DFT results

dehydrated amorphous SiO₂ with strained, exposed Si sites and 1.4 free OH/nm², C atom (bonded to 3 H and C; one of 2 alike) of intact adsorbed acetylacetone (enol), adsorbed at an areal density of 0.69/nm² by r2SCAN ΔSCF on r2SCAN+rVV10 geometries (remark: not checked against measurements; one small patch, and a learned potential made the glass; the surface is metastable, as it has a lower form; at best metastable, as a reacted form is lower) -> C 1s binding energy shift referenced to gas-phase 2,4-pentanedione (C bonded to 3 H and C), mean over 2 such atoms 0.28 eV, initial-state part of the C 1s shift (relative to C bonded to 3 H and C in gaseous Hacac, a mean over 2 such atoms) 1.05 eV, final-state (screening) part of the C 1s shift (relative to C bonded to 3 H and C in gaseous Hacac, a mean over 2 such atoms) -0.77 eV